Computed values

formula; theory; remark; result
tetragonal YSi2(001)/orthorhombic BaGeO3(001), fit 2; r²SCAN+rVV10; this method failed a lab check: work of separation; interfacial work of separation 0.611 J/m²
CsCl-type YbIn(110)/cubic YbHg(110); r²SCAN+rVV10; -; "interfacial work of separation 2.06 J/m²; minimum distance across the interface d_min 3.16 angstrom; work function of YbIn minus that of YbHg 0.179 eV"
Pm-3m ScPd3(100) on Fm-3m Cu(111), fit 2; r²SCAN+rVV10; -; "interfacial work of separation 3.20 J/m²; minimum distance across the interface d_min 2.41 angstrom; work function of ScPd3 minus that of Cu -0.224 eV"
P63/m Si3N4(10-10) on Pm-3m SrTiO3(110); r²SCAN+rVV10; -; "interfacial work of separation 1.72 J/m²; minimum distance across the interface d_min 1.63 angstrom; interface dipole potential 0.833 eV"
hexagonal Re(0001)/hexagonal YB2(10-11); r²SCAN+rVV10; -; "interfacial work of separation 3.94 J/m²; minimum distance across the interface d_min 2.18 angstrom; work function of Re minus that of YB2 1.77 eV"
Pm-3m TmIn3(111) on P-62m Pd2Si(0001); r²SCAN+rVV10; -; "interfacial work of separation 2.51 J/m²; minimum distance across the interface d_min 2.68 angstrom; work function of TmIn3 minus that of Pd2Si -0.533 eV"
rhombohedral Ba3Nb2O8(01-12)/trigonal La2O2Se(01-11); r²SCAN+rVV10; -; "interfacial work of separation 0.719 J/m²; minimum distance across the interface d_min 2.38 angstrom; interface dipole potential -0.856 eV"
orthorhombic NbB(010)/rhombohedral Bi4Te3(01-15); r²SCAN+rVV10; this method failed a lab check: work of separation; interfacial work of separation 2.79 J/m²
Fm-3m PrH2(111) on F-43m GaP(111)B; r²SCAN+rVV10; this method failed a lab check: work of separation; interfacial work of separation 2.12 J/m²
Im-3m K(111) on P63/mmc Na3As(0001); r²SCAN+rVV10; this method failed a lab check: work of separation; interfacial work of separation 0.291 J/m²
hexagonal Nb2AlC(0001)/hexagonal Ba4Ta2O9(10-10), fit 2; r²SCAN+rVV10; this method failed a lab check: work of separation; interfacial work of separation 0.866 J/m²
fcc Au(110)/orthorhombic La4O4Se3(110); r²SCAN+rVV10; this method failed a lab check: work of separation; interfacial work of separation 1.20 J/m²